First-principles data

| Crystal | Case | Functional | Remark | Ferroelectric switching energy barrier [meV per formula unit] |
|---|---|---|---|---|
| polar orthorhombic (Pca21) ZrO2 with Er on 6.25% of the cation sites and compensating vacancies on 1.56% of the O sites | (111) film at 0% biaxial strain, one quasi-random Zr30Er2O63 cell, uniform polarization reversal with the polar and spacer layers swapping roles | HSE06 on r²SCAN+rVV10 geometries | not checked against measurements | 31.9 |